First-principles data

PBE+D3(BJ) predicts that Sn3GeSSe7 [Pm] has an a-axis length of 8.778 Å, a cell length b of 3.768 Å, a c of 8.890 Å, a ρ of 5.746 g/cm3, a mean nearest-neighbour distance of 2.632 Å and a ∠(a, c) of the conventional cell of 94.94 degrees.
DFT (PBEsol) predicts that an atomically thin sheet of CdTiCl6 has an a-axis length of 6.431 Å, a mean nearest-neighbour distance of 2.376 Å, a thickness d from the bottommost to the topmost atom of 2.769 Å and an average distance from Cl to its 2 nearest neighbors of 2.477 Å.
DFT (PBEsol) predicts that Ge substituting for Al (next to 8 Al and 4 W) in W2PtAl5 [P4/mmm] (1 in 20) has an a-axis length of 3.837 Å, a c of 8.191 Å, an average nearest-neighbor distance at the 12-coordinate dopant site of 2.801 Å and a change in average atomic volume of 0.257 %.
DFT (PBEsol) gives IrCoNiAl3 [P4mm] an a-axis length of 2.914 Å and a c of 8.592 Å.